First-principles data

crystal  space group  functional  formation energy [eV per atom]
La₂MnSiO₆  No. 148  r2SCAN+U  -3.27
Ba2Fe6O11  C2/m  r2SCAN+U  -1.99
CaIrP  No. 109  DFT-r2SCAN  -1.07
RuO(SeO₃)  No. 12  HSE06+D3  -0.82
LiMgVF₇  No. 20  r2SCAN+U  -3.29
NaYPb  No. 194  DFT-r2SCAN  -0.53
Cs₂NaAu₆Bi  No. 225  DFT-r2SCAN  0.09
BaSe·2H₂O  No. 99  r2SCAN+rVV10  -1.42